| Formula | Case | Functional | Remark | Result |
|---|---|---|---|---|
| SiO2/Si(001) stack (structure 3) | Si atom (bonded to 1 H at 1.47 Å and 3 Si at 2.32 to 2.33 Å; bonded to the added H; 2.1 Å into the Si from the interface) at a Si vacancy with added 4 H (charge 0; 3.4 Å into the Si from the interface) in a stack | HSE06 ΔSCF | atoms' shifts narrowly missed their lab check; one small model of the interface; the frozen core made Si's shifts 12% too large in test molecules | core-level Si 2p binding-energy shift (relative to the same atom without the defect) -0.05 eV |
| SiO2 on polar 4H-SiC surfaces | Si atom (bonded to 3 O at 1.63 to 1.64 Å and 1 Si at 2.41 Å; 1.4 Å from the defect's centre; 2.6 Å into the amorphous SiO2 from the interface at the Si face (0001) of 4H-SiC) at an O vacancy (charge 0; 2.7 Å into the amorphous SiO2 from the interface at the Si face (0001) of 4H-SiC) in a stack | HSE06 ΔSCF | atoms' shifts narrowly missed their lab check; one small model of the interface; the frozen core made Si's shifts 12% too large in test molecules; includes this model's interface dipole | core-level Si 2p binding-energy shift (relative to the mean line inside the 4H-SiC without the defect) 1.67 eV |